PtCuKS₃ [Cmcm, orthorhombic]
functional: r²SCAN
ρ: 5.31 g/cm3
energy relative to competing phases: 103 meV atom⁻¹
cohesive energy (E_coh): 3.82 eV/atom
total density of states (TDOS) at E_F: 0.34 per eV per atom

Hf₄KCN₄ [R3̄m, rhombohedral]
functional: r²SCAN
ρ: 10.39 g/cm3
cohesive energy (E_coh): 6.89 eV/atom
total density of states (TDOS) at E_F: 0.09 per eV per atom

dolomite-type BaTiB₂O₆
functional: r²SCAN+rVV10
ρ: 4.24 g/cm3
energy relative to competing phases: 7 meV atom⁻¹
cohesive energy (E_coh): 6.78 eV/atom

AgPbMgF5 [Pm]
functional: r²SCAN
ρ: 6.20 g/cm3
energy relative to competing phases: 58 meV atom⁻¹
cohesive energy (E_coh): 4.11 eV/atom

A15 Ta₃Ge [Pm3̄n, cubic]
functional: r²SCAN+rVV10
ρ: 15.12 g/cm3
energy relative to competing phases: 132 meV atom⁻¹
cohesive energy (E_coh): 7.48 eV/atom
total density of states (TDOS) at E_F: 1.20 per eV per atom
experiment: Ta3Ge (Fe3P type, I-4): density 14.83 g/cm³ (X-ray density, X-ray powder diffraction)

Cs₄GeI₃Br₃ [R3c, rhombohedral]
functional: r²SCAN+rVV10
ρ: 4.09 g/cm3
energy relative to competing phases: 28 meV atom⁻¹
cohesive energy (E_coh): 2.98 eV/atom

Cs2KBi [F-43m]
functional: r²SCAN
ρ: 4.53 g/cm3
energy relative to competing phases: 15 meV atom⁻¹
cohesive energy (E_coh): 1.63 eV/atom

AuCaSi [P6₃/mmc, hexagonal]
functional: r²SCAN+rVV10
ρ: 6.79 g/cm3
energy relative to competing phases: 51 meV atom⁻¹
cohesive energy (E_coh): 4.31 eV/atom
total density of states (TDOS) at E_F: 0.43 per eV per atom

ordered SnSe₀.₅S₁.₅ [R3̄m, rhombohedral]
functional: r²SCAN
ρ: 4.47 g/cm3
energy relative to competing phases: 10 meV atom⁻¹
cohesive energy (E_coh): 3.45 eV/atom

La₄Si₃ [I4̄3d, cubic]
functional: r²SCAN
ρ: 5.21 g/cm3
energy relative to competing phases: -18 meV atom⁻¹
cohesive energy (E_coh): 5.01 eV/atom
total density of states (TDOS) at E_F: 0.03 per eV per atom

Ti₂CN [R3̄m, rhombohedral]
functional: GGA-PBEsol
ρ: 5.27 g/cm3
total density of states (TDOS) at E_F: 0.33 per eV per atom

wadeite-type TiK₂Si₃O₉
functional: r²SCAN
ρ: 2.97 g/cm3
energy relative to competing phases: -19 meV atom⁻¹
cohesive energy (E_coh): 6.03 eV/atom

TiBa₃S₄F₂ [P1̄, triclinic]
functional: r²SCAN
ρ: 3.84 g/cm3
energy relative to competing phases: 57 meV atom⁻¹
cohesive energy (E_coh): 5.12 eV/atom

NaBaNiGe [Cmcm]
functional: r²SCAN
ρ: 3.78 g/cm3
energy relative to competing phases: 42 meV atom⁻¹
cohesive energy (E_coh): 3.28 eV/atom
total density of states (TDOS) at E_F: 0.48 per eV per atom

B1 NaF
functional: r²SCAN+rVV10
ρ: 2.92 g/cm3
energy relative to competing phases: -625 meV atom⁻¹
cohesive energy (E_coh): 3.99 eV/atom
experiment: density 2.78 g/cm³ (villiaumite), cohesive energy 181.8 kcal/mol, or 3.942 eV per atom (experimental atomization energy per formula unit)

Sr₂BH₄I₃ [R3m, rhombohedral]
functional: r²SCAN
ρ: 3.65 g/cm3
cohesive energy (E_coh): 3.37 eV/atom

RuTi₂MgH₄ [P4/mmm, tetragonal]
functional: GGA-PBEsol
ρ: 5.11 g/cm3
total density of states (TDOS) at E_F: 0.19 per eV per atom

TlBAs2 [I-42d]
functional: r²SCAN
ρ: 7.41 g/cm3
energy relative to competing phases: 237 meV atom⁻¹
cohesive energy (E_coh): 3.35 eV/atom

SnAgSr [P6₃/mmc, hexagonal]
functional: r²SCAN
ρ: 6.02 g/cm3
cohesive energy (E_coh): 3.15 eV/atom
total density of states (TDOS) at E_F: 0.505 per eV per atom

PbNa₂Cl₆ [P312, trigonal]
functional: r²SCAN
ρ: 3.15 g/cm3
energy relative to competing phases: 24 meV atom⁻¹
cohesive energy (E_coh): 2.82 eV/atom

GeP₂ [I4̄2m, tetragonal]
functional: r²SCAN+rVV10
ρ: 3.34 g/cm3
energy relative to competing phases: 23 meV atom⁻¹
cohesive energy (E_coh): 3.71 eV/atom

ZnRuLu₂ [Amm2, orthorhombic]
functional: r²SCAN
ρ: 10.56 g/cm3
energy relative to competing phases: 117 meV atom⁻¹
cohesive energy (E_coh): 4.48 eV/atom
total density of states (TDOS) at E_F: 0.82 per eV per atom

CaAg2Sn2Te4 [R-3m]
functional: GGA-PBE
ρ: 6.07 g/cm3
energy relative to competing phases: 26 meV atom⁻¹
cohesive energy (E_coh): 3.04 eV/atom

AuYSi [P6₃mc, hexagonal]
functional: r²SCAN
ρ: 8.41 g/cm3
total density of states (TDOS) at E_F: 0.44 per eV per atom